Q: What does r2SCAN meta-GGA give for the (110) facet of Fe3Al [Fm-3m, no. 225] (outermost layer Fe3Al, subsurface Fe3Al)?
A: The mean in-plane tensile surface stress is 1.6 N/m.

Q: What does r2SCAN meta-GGA give for the (001) facet of orthorhombic WP (outermost layer P, subsurface W)?
A: The mean in-plane tensile surface stress is 3.6 N/m.

Q: What does r2SCAN meta-GGA give for the (101) facet of ZrCo2Si2 [I4/mmm, no. 139] (outermost layer half a plane of Zr, subsurface Co)?
A: The mean in-plane tensile surface stress is 0.4 N/m.

Task: estimate the r2SCAN meta-GGA result for the (100) facet of LaAu [Pnma, no. 62] (outermost layer Au, subsurface La).
Answer: mean in-plane tensile surface stress 0.3 N/m